DFT results

When CoPd2Te2 (No. 166) is calculated with DFT-r2SCAN, the average volume per atom is 22.0 Å3/atom. We ran DFT-r2SCAN on W2ReCo (P42/mmc) and found that its max. atomic moment is 1.51 μB, its net magnetization is 0.35 T, its unsigned degree of spin polarisation at EF is 41 % and its lowest energy among non-FM spin configurations, referenced to FM is 13.6 meV per magnetic atom.